{"formula": "monoclinic Zr3O3N2", "sg": "Cc", "xc": "r²SCAN", "net magnetization [μB/atom]": 0.0}
{"formula": "tetragonal Mg2Co5SiB2", "sg": "P4/mbm", "xc": "r²SCAN", "net magnetization [μB/atom]": 0.0}
{"formula": "hexagonal Co3NiIr2", "sg": "P-62m", "xc": "r²SCAN", "net magnetization [μB/atom]": 1.2}
{"formula": "Hf3Zr3Mo4N6S8Br4F2", "sg": "P1", "xc": "r²SCAN", "net magnetization [μB/atom]": 0.0}